Calculated properties

When gaseous CrCp(CO)(NO) (name: carbonyl(cyclopentadienyl)(nitrosyl)chromium) is calculated with ωB97M-V//ωB97X-D3(BJ) (remark: spin-contaminated), the Cr 3d contribution to the orbital occupied by the extra electron at the optimized anion geometry is 53 %, the C 2p contribution to the orbital occupied by the extra electron at the optimized anion geometry is 29 %, the O 2p contribution to the orbital occupied by the extra electron at the optimized anion geometry is 16 % and the rms radius of the added electron's orbital at the anion equilibrium geometry is 1.6 Å.